DFT results

GGA-PBEsol run on RbSr2O6At (R-3, #148) finished: bulk modulus = 51 GPa
rigid-ion Morse (force field) run on Mg2GeO4 (P-3m1, #164) finished: bulk modulus = 108 GPa; vs experiment: Mg2GeO4 (olivine, Pnma): bulk modulus 120 GPa (single crystal, 298 K, adiabatic)
GGA-PBEsol run on Sr2Cu (Fm-3m, #225) finished: bulk modulus = 20 GPa
SevenNet-0 (machine-learned potential) run on LaY2ZrO (P4/mmm) (remark: doubtful: it relaxed to a cell whose proportions differ from the given one's by over 8%) finished: bulk modulus = 63 GPa
GGA-PBEsol run on Ti3RuPd4 (P4/mmm) finished: bulk modulus = 197 GPa
GGA-PBEsol run on cubic BaNbO3 finished: bulk modulus = 188 GPa
GGA-PBEsol run on CsRbPdCl4 (Pmmm, #47) finished: bulk modulus = 12 GPa
GGA-PBEsol run on LaCu2Au (P4/mmm, #123) finished: bulk modulus = 79 GPa
PET-OMAD-S (machine-learned potential) run on ordered In0.75Ga0.25 (Pm-3m, #221) finished: bulk modulus = 46 GPa
MACE-MPA-0 (machine-learned potential) run on CoPt2Al4 (R-3m) finished: bulk modulus = 158 GPa
HISS run on FeRhCoSi (F-43m, #216) (remark: doubtful: the cell is unstable against strain in DFT) finished: bulk modulus = 218 GPa
GGA-PBEsol run on BaVF6 (R-3m, #166) finished: bulk modulus = 57 GPa
PET-MAD-S 1.6 (machine-learned potential) run on Mg2Pb4TeSSe4 (C2/m, #12) finished: bulk modulus = 52 GPa
HISS run on Ca3Zn2Ga (P4/mmm, #123) finished: bulk modulus = 34 GPa
HSE06 run on IrCuAl2 (P-6m2, #187) finished: bulk modulus = 152 GPa
GGA-PBEsol run on TiTaIr2 (Pm, #6) finished: bulk modulus = 247 GPa
SevenNet-0 (machine-learned potential) run on RbFeSe2 (I-4m2) (remark: not the ground state) finished: bulk modulus = 25 GPa
PET-MAD-S 1.6 (machine-learned potential) run on Fr2Na3I5 (C2/m, #12) finished: bulk modulus = 13 GPa
MACE-MPA-0 (machine-learned potential) run on TiHfCN (P4mm) finished: bulk modulus = 268 GPa
PET-MAD-S 1.6 (machine-learned potential) run on CaMgLaAg (F-43m, #216) finished: bulk modulus = 37 GPa
SevenNet-l3i5 (machine-learned potential) run on AgBSe2 (I-42d, #122) (remark: doubtful: the cell is unstable against strain in DFT) finished: bulk modulus = 64 GPa
PET-OMat-S (machine-learned potential) run on Hf2NiGa3 (R-3m, #166) finished: bulk modulus = 130 GPa
PET-OMat-S (machine-learned potential) run on Sc2NiAl (P4/mmm, #123) finished: bulk modulus = 88 GPa
PET-OMAD-S (machine-learned potential) run on Ta3Al5 (Cmmm, #65) finished: bulk modulus = 140 GPa